SrCu2O4 (I41/a), (110) surface, ending in half a plane of Sr over O / DFT (r2SCAN) / specific surface energy 1.38 J m⁻²
Ba2Sr6Ca3 (R-3m), (10-11) surface, ending in Sr over Ca, Ba, Sr, Sr, Sr, Ca and Sr / DFT (r2SCAN) / specific surface energy 0.41 J m⁻²
Ge5Se6 (C2/m), (001) surface, ending in half a plane of Ge over 3 Se / DFT (r2SCAN) / specific surface energy 0.14 J m⁻²
NdNi₂In intermetallic (Pmma), (0 0 1) face, In termination above Nd / DFT (r2SCAN) / specific surface energy 0.75 J m⁻²
Ti4P3 (I-43d), (110) surface, ending in half a plane of P over TiP / DFT (r2SCAN) / specific surface energy 1.78 J m⁻²
L10 MnIr (P4/mmm), (0 0 1) face, half a layer of Mn termination above Ir / DFT (r2SCAN) / specific surface energy 2.96 J m⁻²
SrAlO(BO₃) (Pccn), (1 1 0) face, O termination above O and Al / DFT (r2SCAN) / specific surface energy 0.68 J m⁻²
SrRhTeO₆ (P3̄1c), (0001) face, half a layer of Sr termination above 3 O / DFT (r2SCAN) / specific surface energy 0.89 J m⁻²